Computed values

low-density amorphous InGaZnO4 (4.75 g/cm³), In atom (bonded to 5 O at 2.05 to 2.31 Å), defect-free, quenched sample 5 | HSE06 on r2SCAN geometries (remark: such values missed their lab check, which had only other elements; a learned potential made the glass) | ¹¹⁵In NQCC (C_Q) -284 MHz
amorphous 4:2:3 indium-gallium-zinc oxide, In atom (bonded to 6 O at 2.14 to 2.32 Å), defect-free, quenched sample 1 | HSE06 on r2SCAN geometries (remark: such values missed their lab check, which had only other elements; a learned potential made the glass) | ¹¹⁵In NQCC (C_Q) 196 MHz
amorphous 2:1:1 indium-gallium-zinc oxide, In atom (bonded to 4 O; 3.79 Å from the defect) at an O vacancy (charge +2; the missing O was bonded to 2 In, 1 Ga and 1 Zn; nearest metals Zn at 2.2 Å, Ga at 2.4 Å, In at 2.4 Å, In at 2.6 Å and Zn at 3.5 Å) | LAK on r2SCAN geometries (remark: such values missed their lab check, which had only other elements; a learned potential made the glass) | ¹¹⁵In NQCC (C_Q) -254 MHz
amorphous In-Ga-Zn oxide (In:Ga:Zn = 3:1:2), In atom (with a share of the trapped electrons; neighbours O at 2.10, 2.13 and 2.27 Å; nearest metal In at 2.98 Å; 2.0 Å from the defect) at an O vacancy holding one H (charge -1; as H on metal; the missing O was bonded to 4 In; nearest metals In at 1.9 Å, In at 2.0 Å, In at 2.3 Å, In at 2.3 Å and Ga at 3.5 Å) | HSE06 on r2SCAN geometries (remark: such values missed their lab check, which had only other elements; a learned potential made the glass; metals trap two of the electrons, and in HSE06 such forms are almost never as stable as charge +1; the sign means little, as η is near 1) | ¹¹⁵In NQCC (C_Q) -280 MHz | asymmetry ηQ of the quadrupole coupling tensor 0.95
amorphous 2:2:1 indium-gallium-zinc oxide, In atom (bonded to 5 O at 2.01 to 2.31 Å), defect-free, quenched sample 4 | r2SCAN (remark: such values missed their lab check, which had only other elements; a learned potential made the glass) | ¹¹⁵In NQCC (C_Q) -355 MHz | asymmetry ηQ of the quadrupole coupling tensor 0.24
amorphous 5:1:6 indium-gallium-zinc oxide, In atom (bonded to 5 O; 3.59 Å from the defect) at an O vacancy holding one H (charge -1; as H on metal; the missing O was bonded to 1 In and 3 Zn; nearest metals Zn at 1.6 Å, Zn at 1.8 Å, In at 2.0 Å, Zn at 2.2 Å and Zn at 3.1 Å) | LAK on r2SCAN geometries (remark: such values missed their lab check, which had only other elements; a learned potential made the glass; it may ionize in a larger cell; metals trap two of the electrons, and in HSE06 such forms are almost never as stable as charge +1) | ¹¹⁵In NQCC (C_Q) -208 MHz
amorphous 10:1:1 indium-gallium-zinc oxide, In atom (neighbours O at 2.15, 2.18, 2.20, 2.20, 2.28 and 2.32 Å; nearest metal In at 3.18 Å; 3.63 Å from the defect) at interstitial H (charge +1; as a hydroxyl; nearest metals In at 2.5 Å, In at 2.6 Å, In at 2.6 Å, In at 2.9 Å and In at 3.1 Å) | LAK on r2SCAN geometries (remark: such values missed their lab check, which had only other elements; a learned potential made the glass; the sign means little, as η is near 1) | ¹¹⁵In NQCC (C_Q) -108 MHz | asymmetry ηQ of the quadrupole coupling tensor 0.90
amorphous In-Ga oxide (In:Ga = 3:1), In atom (bonded to 6 O at 2.08 to 2.58 Å), defect-free, quenched sample 2 | r2SCAN (remark: such values missed their lab check, which had only other elements; a learned potential made the glass; the sign means little, as η is near 1) | ¹¹⁵In NQCC (C_Q) -295 MHz | asymmetry ηQ of the quadrupole coupling tensor 0.90
amorphous indium gallium oxide with an atomic In:Ga ratio of 1:5, In atom (with a share of the trapped electrons; neighbours O at 2.18, 2.18, 2.23 and 2.42 Å; nearest metal Ga at 2.64 Å; 1.52 Å from the defect) at an O vacancy (charge 0; the missing O was bonded to 1 In and 2 Ga; nearest metals In at 1.5 Å, Ga at 1.8 Å, Ga at 2.5 Å, Ga at 3.4 Å and Ga at 3.7 Å) | HSE06 on r2SCAN geometries (remark: such values missed their lab check, which had only other elements; a learned potential made the glass) | ¹¹⁵In NQCC (C_Q) -201 MHz | asymmetry ηQ of the quadrupole coupling tensor 0.67
amorphous 3:1:1 indium-gallium-zinc oxide, In atom (bonded to 6 O; 3.19 Å from the defect) at an O vacancy holding one H (charge +1; as H on metal; the missing O was bonded to 1 In and 3 Zn; nearest metals Zn at 2.0 Å, Zn at 2.1 Å, Zn at 2.4 Å, In at 2.5 Å and In at 3.0 Å) | r2SCAN (remark: such values missed their lab check, which had only other elements; a learned potential made the glass) | ¹¹⁵In NQCC (C_Q) -330 MHz | asymmetry ηQ of the quadrupole coupling tensor 0.46
glassy In2O3, In atom (bonded to 5 O; 3.35 Å from the defect) at an O vacancy holding two H (charge 0; as two H on metals; the missing O was bonded to 4 In; nearest metals In at 2.0 Å, In at 2.1 Å, In at 2.9 Å, In at 3.2 Å and In at 3.6 Å) | r2SCAN (remark: such values missed their lab check, which had only other elements; a learned potential made the glass; the structure isn't a minimum in HSE06) | ¹¹⁵In NQCC (C_Q) 241 MHz | asymmetry ηQ of the quadrupole coupling tensor 0.42
amorphous In-Ga-Zn oxide (In:Ga:Zn = 4:1:1), In atom (bonded to 5 O and 1 H; to 5 O without the defect; 1.99 Å from the defect) at an O vacancy holding one H (charge -1; as H on metal; the missing O was bonded to 2 In and 1 Ga; nearest metals In at 1.7 Å, In at 1.8 Å, In at 2.1 Å, In at 3.0 Å and In at 3.6 Å) | HSE06 on r2SCAN geometries (remark: such values missed their lab check, which had only other elements; a learned potential made the glass; it may ionize in a larger cell; metals trap two of the electrons, and in HSE06 such forms are almost never as stable as charge +1) | ¹¹⁵In NQCC (C_Q) -148 MHz